DFT results

Calculations on SiGe (I-4m2) with PBEsol yield a cell volume per atom of 17 Å³ per atom.